According to GGA-PBEsol, the (110) surface of La2Co3 (Cmce) (6.4 Å film) has an average DOS within approximately ±0.2 eV of the Fermi level of 1.099 states/eV per atom, a spin polarisation near the Fermi level of -33.01 % and a largest on-site spin moment of 1.271 Bohr magnetons.

According to GGA-PBEsol, rutile O2W(100) surface (5.0 Å thick film) has a mean distance to the closest neighbouring atom of 1.941 angstrom, a vertical distance between the film's topmost and bottommost nuclei of 5.122 angstrom and a closest atom–atom distance of 1.941 angstrom.